Calculated properties

Ba<sub>2</sub>CaPbSe<sub>4</sub> [P2/m] by optPBE-vdW (remark: doubtful) → conduction-band effective mass 0.48 m_e
CaZnGa<sub>4</sub>O<sub>8</sub> [F-43m] by r²SCAN → orientation-averaged phonon thermal conductivity at 300 K 7.586 W/(m K), κ<sub>l</sub>,avg (300 K, no isotope scattering) 7.625 W/(m K)
ordered Sn<sub>0.5</sub>Si<sub>0.5</sub>S<sub>0.5</sub>Se<sub>1.5</sub> [P3m1] by r2SCAN+D3(BJ) → minimum optical phonon frequency ω<sub>min</sub> at the Γ point (imaginary modes negative) 24.95 cm⁻¹
ScAgSe<sub>2</sub> [P-3m1] by GGA-PBEsol → a 3.856 Å, lattice constant c 6.463 Å, density 6.200 g/cc, average nearest-neighbor distance 2.729 Å, minimum distance from Ag to its nearest neighbors 2.798 Å, longest Ag–X distance (X = first-shell neighbor) 2.798 Å; vs experiment: ScAgSe2 (orthorhombic, AgErSe2 type, P212121): density 5.33 g/cm³ (X-ray density)
L12 Ag<sub>3</sub>In by r2SCAN-L → mean density of states in a window of roughly ±0.4 eV centred on E<sub>F</sub> 0.318 states/eV per atom
ZnIn<sub>4</sub>P<sub>4</sub>S [R3m] by HSE → computed band-gap energy 1.37 eV
Hf<sub>2</sub>ZnGa<sub>5</sub> [Cmmm] by HSE → computed band-gap energy 0.00 eV
Ag2HgSiOTe3 [Cm] by HSE → density 6.062 g/cc, average nearest-neighbor distance 2.294 Å, a 9.406 Å, unit cell dimension b 8.572 Å, lattice constant c 7.164 Å, angle β between the conventional lattice vectors a and c 126.9 deg
BaSeBr [Immm], under uniaxial strain of -1.5% in the [010] direction by GGA-PBEsol → computed minimum direct energy gap 1.678 eV
KYS2 [R-3m], +1% biaxial strain in the (11-20) plane by PET-OMAD-S (machine-learned potential) (remark: without LO-TO splitting) → top zone-centre optical mode 265 cm⁻¹
Ti3N [Cmmm], on the lattice of Ti3O by r2SCAN+D3(BJ)-ATM → mean density of states in a window of roughly ±0.2 eV centred on E<sub>F</sub> 0.586 states/eV per atom, mean Fermi velocity ⟨v<sub>F</sub>⟩ 3.104 10⁵ m/s, intraband plasma frequency ω<sub>p</sub> (isotropic average) 3.843 eV, ρ × λ (directional average) 13.16 10⁻¹⁶ Ω m²
AlNbO4 [Pnc2] by AK13 → ε<sub>∞</sub> (isotropic average) 4.606, orientationally averaged refractive index in the long-wavelength limit 2.146